First-principles data

Mg4Zn2CdO7 in C2/m | r2SCAN+rVV10 | conduction-band effective mass: 0.29 mₑ
MgZn2Te3 in P3m1, (11-20) surface, 4.4 Å film | DFT-PBE | E_vac − E_VBM: 5.59 eV
V2N in I41/amd | vdW-DF2 | E_f: -0.90 eV atom⁻¹; vs experiment: V2N (P-31m): formation enthalpy = -264.5 kJ/mol (298 K)
NiPt, thin film exposing the (110) face, ~8 Å thick ({100} of the parent cubic lattice), outermost Pt replaced by Cu | DFT (LDA) | density of states N(E) averaged over approximately EF ± 0.2 eV: 1.592 states/eV per atom | spin polarisation of the electronic states near the Fermi level: -54.26 % | maximum spin magnetic moment on a single atom: 0.646 μB
Sn, thin film exposing the (100) face, around 9 angstroms thick, outermost tin swapped out for aluminum | DFT-PBE | density of states N(E) averaged over approximately EF ± 0.2 eV: 0.506 states/eV per atom
β-LiPb, (110) facet, 9.9 Å thin film | r2SCAN+D3(BJ) | WF: 3.54 eV
CuAl2-type Ta2Ni in I4/mcm, (101) facet, 5.6 Å thin film | PET-MAD-S 1.6 (machine-learned potential) | surface energy σ: 3.00 J/m2
Cd3S2Se in P3m1, Ga substituting for Cd (site 5 of 6), 1 in 18 | DFT-PBE | substitutional energy: 0.68 eV